MACE-MPA-0 (machine-learned potential) predicts that V4InAlC2 (space group P-6m2) has a K_0 of 177 GPa.